Computed values

Ni-Ru-Ir-Al compound NiRu2IrAl4 in R-3m by DFT-r2SCAN => reflectivity (450 nm) 45 %, reflectivity (550 nm) 46 %, reflectivity (633 nm) 46 %, reflectivity (650 nm) 46 %
tin germanide (SnGe) in P6_3mc by DFT-r2SCAN => reflectivity (450 nm) 53 %, reflectivity (550 nm) 47 %, reflectivity (633 nm) 44 %, reflectivity (650 nm) 44 %
Sr-Mg-Pd compound SrMg10Pd2 in Fmmm by DFT-r2SCAN => reflectivity (450 nm) 70 %, reflectivity (550 nm) 76 %, reflectivity (633 nm) 76 %, reflectivity (650 nm) 77 %
La-Ir-Sn compound LaIrSn in P-62m by DFT-r2SCAN => reflectivity (450 nm) 51 %, reflectivity (550 nm) 47 %, reflectivity (633 nm) 49 %, reflectivity (650 nm) 47 %
Pd2TiAl in P4/mmm by DFT-r2SCAN => reflectivity (450 nm) 42 %, reflectivity (550 nm) 45 %, reflectivity (633 nm) 52 %, reflectivity (650 nm) 53 %
perovskite-type ErRh3B by DFT-r2SCAN => reflectivity (450 nm) 63 %, reflectivity (550 nm) 53 %, reflectivity (633 nm) 54 %, reflectivity (650 nm) 54 %
La-Mg-Ir-Sn compound La2MgIr4Sn3 in P-4m2 by DFT-r2SCAN => reflectivity (450 nm) 53 %, reflectivity (550 nm) 52 %, reflectivity (633 nm) 49 %, reflectivity (650 nm) 47 %
Sr2NiAuSn4 in Amm2 by DFT-r2SCAN => reflectivity (450 nm) 48 %, reflectivity (550 nm) 45 %, reflectivity (633 nm) 46 %, reflectivity (650 nm) 47 %
CsCl-type HfPt by DFT-r2SCAN => reflectivity (450 nm) 30 %, reflectivity (550 nm) 64 %, reflectivity (633 nm) 71 %, reflectivity (650 nm) 72 %
Hf-Au-Ga compound Hf2Au6Ga in C2/m by DFT-r2SCAN => reflectivity (450 nm) 50 %, reflectivity (550 nm) 51 %, reflectivity (633 nm) 55 %, reflectivity (650 nm) 55 %
lanthanum nickel arsenide (La2Ni3As4) in P-4m2 by DFT-r2SCAN => reflectivity (450 nm) 39 %, reflectivity (550 nm) 44 %, reflectivity (633 nm) 50 %, reflectivity (650 nm) 51 %
Ni4Rh4Zn in I4/mmm by DFT-r2SCAN => reflectivity (450 nm) 65 %, reflectivity (550 nm) 68 %, reflectivity (633 nm) 73 %, reflectivity (650 nm) 73 %
Ti5ZnIn4 in P4/mmm by DFT-r2SCAN => reflectivity (450 nm) 46 %, reflectivity (550 nm) 49 %, reflectivity (633 nm) 50 %, reflectivity (650 nm) 50 %
Mg-Ni-In compound MgNi2In2 in P-3m1 by DFT-r2SCAN => reflectivity (450 nm) 48 %, reflectivity (550 nm) 45 %, reflectivity (633 nm) 39 %, reflectivity (650 nm) 40 %
Pd3InSn2 in Cmcm by DFT-r2SCAN => reflectivity (450 nm) 59 %, reflectivity (550 nm) 59 %, reflectivity (633 nm) 62 %, reflectivity (650 nm) 63 %
K-Ag-Au compound K2Ag2Au in Immm by DFT-r2SCAN => reflectivity (450 nm) 52 %, reflectivity (550 nm) 50 %, reflectivity (633 nm) 49 %, reflectivity (650 nm) 49 %